Computed values

formula  space group  case  theory  remark  quadrupole coupling eQVzz/h of ⁴⁷Ti [MHz]
rutile titania  #136  vacancy on the O sublattice (V_{O}), charge 0, spin 1, about C1 symmetry, nucleus: Ti with 6 O at 2.00 to 2.03 Å, with the most spin  PBEsol on HSE06 geometries  not checked against measurements  10.8